Simulation summary

- tetragonal Rh3Mo2Mg (P4/mmm, #123): r²SCAN+SOC E_form -0.27 eV atom⁻¹
- cubic V2W (Fd-3m, #227): PET-OMAD-S (machine-learned potential) E_form -0.04 eV atom⁻¹
- tetragonal TiTaSb (P4/nmm, #129): DFT-HSE06 E_form -0.19 eV atom⁻¹
- BaLa2ZnO5 (I4/mcm): PBEsol+D3(BJ) (remark: doubtful: it includes the strain energy of another functional's geometry) E_form -2.98 eV atom⁻¹
- Zn4STe3 (R3m): DFT-HSE06 E_form -0.65 eV atom⁻¹
- orthorhombic Al2YN3 (Imm2, #44): DFT-HSE06 E_form -1.38 eV atom⁻¹
- tetragonal ordered MgGe0.5Si0.5Sb2 (I-4, #82): PET-OMat-S (machine-learned potential) E_form -0.04 eV atom⁻¹
- rhombohedral ordered Mg0.4Cd0.6S0.4Se0.6 (R3m, #160): DFT-PBEsol E_form -0.87 eV atom⁻¹
- rhombohedral ordered LiTa0.5Nb0.5Se3 (R3, #146): DFT-HSE06 E_form -0.87 eV atom⁻¹
- tetragonal RuCaSrBaO6 (I-4, #82): DFT-HSE06 E_form -2.16 eV atom⁻¹
- orthorhombic MoV (Imma, #74): MACE-MPA-0 (machine-learned potential) E_form -0.13 eV atom⁻¹
- trigonal Pt2SnSe6 (P-3m1, #164): HSE06+D3(BJ) E_form -0.45 eV atom⁻¹
- rhombohedral silver orthotellurate (Ag6TeO6) (R-3, #148): DFT-r2SCAN (remark: doubtful) E_form -0.48 eV atom⁻¹
- orthorhombic In4Ru3FeSc4 (Imm2, #44): PET-OMat-S (machine-learned potential) E_form -0.33 eV atom⁻¹
- orthorhombic lithium hafnate (Li2HfO3) (Cmmm, #65): SCAN+rVV10 E_form -3.15 eV atom⁻¹; vs measured: Li2HfO3 (monoclinic, C2/c): formation enthalpy = -1774 kJ/mol (298 K)
- tetragonal Au2MgCa (P4/mmm, #123): DFT-HSE06 E_form -0.64 eV atom⁻¹
- Fe3PdP (Pm-3m): DFT-HSE06 (remark: doubtful: it includes the strain energy of another functional's geometry) E_form 0.14 eV atom⁻¹
- tetragonal SnZrO4 (I41/a, #88): SevenNet-0 (machine-learned potential) E_form -2.46 eV atom⁻¹
- tetragonal PbRh4Mg4Si3 (I4mm, #107): DFT-r2SCAN E_form -0.55 eV atom⁻¹
- monoclinic Cd2Ge2BiAs3 (C2, #5): DFT-PBEsol E_form 0.02 eV atom⁻¹
- orthorhombic ordered Cs0.5Rb0.5PbCl3 (Pmn21, #31): DFT-r2SCAN E_form -1.77 eV atom⁻¹
- tetragonal RuHf2Ta2 (I4/mmm, #139): DFT-PBEsol E_form -0.11 eV atom⁻¹
- cubic Rh2MnSi (Fm-3m, #225): RPA@PBEsol (remark: doubtful: it includes the strain energy of another functional's geometry) E_form -0.65 eV atom⁻¹
- tetragonal Al3InGd (I4mm, #107): DFT-r2SCAN (remark: not the ground state) E_form -0.22 eV atom⁻¹
- orthorhombic TiAgNaRb2Se4 (C222, #21): rMS-RPBEl E_form -1.07 eV atom⁻¹
- tetragonal ZnPt2Sc (P4/mmm, #123): PET-OMAD-S (machine-learned potential) E_form -0.95 eV atom⁻¹
- hexagonal PtCaSi2 (P63/mmc, #194): r²SCAN+rVV10 E_form -0.76 eV atom⁻¹
- tetragonal GaZnBa (P4/nmm, #129): optB88-vdW (remark: doubtful: it includes the strain energy of another functional's geometry) E_form -0.38 eV atom⁻¹
- tetragonal CoMoTa2 (P4/mmm, #123): DFT-HSE06 E_form 0.00 eV atom⁻¹
- tetragonal AgNiHf (I4mm, #107): DFT-r2SCAN E_form -0.21 eV atom⁻¹
- monoclinic ordered In0.5Al0.5Te (C2/m, #12): DFT (LDA) (remark: doubtful: it includes the strain energy of another functional's geometry) E_form -0.19 eV atom⁻¹
- cubic NiScAs (F-43m, #216): DFT-PBEsol E_form -1.02 eV atom⁻¹